Within DFT (PBEsol), SrRuSe3 [Pnma] is found to have a volume of 21.4 Å3/atom.
AgAlTe2 [Amm2] was studied in SOGGA, where its density of states within about 0.4 eV of the Fermi energy equals 0.194 states/eV per atom.